First-principles data

compound	space group	method	result
Re4 S1 V5	Cmcm	PBEsol	density 12.80 g/cm³; energy above competing phases 54 meV/atom; states at Fermi level 0.53 per eV per atom
Al26 Li1 Ti13	Pmmm	r2SCAN	energy of formation -0.43 eV per atom